First-principles data

Crystal	System	Functional	Remark	Activation energy from the adsorbed reactant [eV]	Reverse activation barrier from the separately adsorbed products [eV]
HCOOH* → CHOH* + O* on Cp-precovered Rh(211) (1.7 Cp/nm²)	slab area 1.78 × 10⁻¹⁴ cm² per cell	rev-vdW-DF2	this method missed its lab check on clean surfaces' barriers; the barrier may be too high, as the path starts above the reactants' lowest state; the search may have missed a lower arrangement of the layer	1.12	1.39
surface reaction HCHO(ads) → HCO(ads) + H(ads) on Mo(110) precovered with 2.3 ethylcyclopentadienyl groups per nm²	slab area 1.75 × 10⁻¹⁴ cm² per cell	optB88-vdW//rev-vdW-DF2	the same calculation in rev-vdW-DF2 missed its lab check on clean surfaces' barriers	0.71	1.05